- Hf7ZrO16 (P1), at 600 K: r²SCAN lattice thermal conductivity along the a axis within a single 100 nm grain 3.7 W/m·K, grain-interior phonon thermal conductivity parallel to b at 100 nm grain size 3.7 W/m·K, lattice contribution to the thermal conductivity along c within one grain of size 100 nm 3.5 W/m·K
- CuMg30AlO32 (P4/mmm, tetragonal), at T = 300 K: r²SCAN lattice thermal conductivity along the a axis within a single 100 nm grain 11 W/m·K, grain-interior phonon thermal conductivity parallel to b at 100 nm grain size 11 W/m·K, lattice contribution to the thermal conductivity along c within one grain of size 100 nm 10 W/m·K
- SnBSe3 (P1, triclinic), at T = 600 K: r²SCAN+rVV10 lattice thermal conductivity along the a axis within a single 100 nm grain 0.75 W/m·K, grain-interior phonon thermal conductivity parallel to b at 100 nm grain size 0.44 W/m·K, lattice contribution to the thermal conductivity along c within one grain of size 100 nm 0.47 W/m·K
- Sr2AlGeP (P21/m, monoclinic), at T = 600 K: r²SCAN+rVV10 lattice thermal conductivity along the a axis within a single 100 nm grain 0.71 W/m·K, grain-interior phonon thermal conductivity parallel to b at 100 nm grain size 1.8 W/m·K, lattice contribution to the thermal conductivity along c within one grain of size 100 nm 0.64 W/m·K
- AgNiIrF6 (P-31c, trigonal), at T = 600 K: r²SCAN+U lattice thermal conductivity along the a axis within a single 100 nm grain 1.3 W/m·K, grain-interior phonon thermal conductivity parallel to b at 100 nm grain size 1.3 W/m·K, lattice contribution to the thermal conductivity along c within one grain of size 100 nm 0.52 W/m·K
- Ca3VN3 (Cmcm, orthorhombic), at T = 300 K: r²SCAN lattice thermal conductivity along the a axis within a single 100 nm grain 4.2 W/m·K, grain-interior phonon thermal conductivity parallel to b at 100 nm grain size 4.9 W/m·K, lattice contribution to the thermal conductivity along c within one grain of size 100 nm 6.3 W/m·K
- Al2TeS4 (I4/m, tetragonal), at T = 600 K: r²SCAN lattice thermal conductivity along the a axis within a single 100 nm grain 2.0 W/m·K, grain-interior phonon thermal conductivity parallel to b at 100 nm grain size 2.0 W/m·K, lattice contribution to the thermal conductivity along c within one grain of size 100 nm 2.9 W/m·K
- Sr2MgMoO6 (P21/c, monoclinic), at T = 300 K: r²SCAN lattice thermal conductivity along the a axis within a single 100 nm grain 2.4 W/m·K, grain-interior phonon thermal conductivity parallel to b at 100 nm grain size 2.5 W/m·K, lattice contribution to the thermal conductivity along c within one grain of size 100 nm 2.2 W/m·K
- MgAu2F8 (P21/c), at 300 K: r²SCAN lattice thermal conductivity along the a axis within a single 100 nm grain 1.9 W/m·K, grain-interior phonon thermal conductivity parallel to b at 100 nm grain size 0.74 W/m·K, lattice contribution to the thermal conductivity along c within one grain of size 100 nm 1.4 W/m·K
- Rb3TlIn2O6 (C2/m), at 300 K: r²SCAN lattice thermal conductivity along the a axis within a single 100 nm grain 3.8 W/m·K, grain-interior phonon thermal conductivity parallel to b at 100 nm grain size 3.6 W/m·K, lattice contribution to the thermal conductivity along c within one grain of size 100 nm 2.6 W/m·K
- KGdGeS4 (P21, monoclinic), at T = 600 K: r²SCAN+rVV10 lattice thermal conductivity along the a axis within a single 100 nm grain 0.73 W/m·K, grain-interior phonon thermal conductivity parallel to b at 100 nm grain size 0.61 W/m·K, lattice contribution to the thermal conductivity along c within one grain of size 100 nm 0.36 W/m·K
- Cd2GeP4 (Pnma), at 300 K: r²SCAN lattice thermal conductivity along the a axis within a single 100 nm grain 1.4 W/m·K, grain-interior phonon thermal conductivity parallel to b at 100 nm grain size 4.0 W/m·K, lattice contribution to the thermal conductivity along c within one grain of size 100 nm 2.0 W/m·K
- Cr2F5 (C2/c, monoclinic), at T = 300 K: r²SCAN+U lattice thermal conductivity along the a axis within a single 100 nm grain 2.0 W/m·K, grain-interior phonon thermal conductivity parallel to b at 100 nm grain size 4.1 W/m·K, lattice contribution to the thermal conductivity along c within one grain of size 100 nm 4.0 W/m·K
- Y2O2Te (Fddd, orthorhombic), at T = 300 K: r²SCAN lattice thermal conductivity along the a axis within a single 100 nm grain 4.0 W/m·K, grain-interior phonon thermal conductivity parallel to b at 100 nm grain size 2.9 W/m·K, lattice contribution to the thermal conductivity along c within one grain of size 100 nm 4.1 W/m·K
- Ca6Sn2Ge (P-62m, hexagonal), at T = 300 K: r²SCAN lattice thermal conductivity along the a axis within a single 100 nm grain 1.0 W/m·K, grain-interior phonon thermal conductivity parallel to b at 100 nm grain size 1.0 W/m·K, lattice contribution to the thermal conductivity along c within one grain of size 100 nm 1.2 W/m·K
- Ca5Ir3O12 (P-62m, hexagonal), at T = 300 K: r²SCAN (remark: metallic, and in good metals electrons carry most of the heat; the lattice part leaves out scattering by electrons, so may be too high) lattice thermal conductivity along the a axis within a single 100 nm grain 2.9 W/m·K, grain-interior phonon thermal conductivity parallel to b at 100 nm grain size 2.9 W/m·K, lattice contribution to the thermal conductivity along c within one grain of size 100 nm 18 W/m·K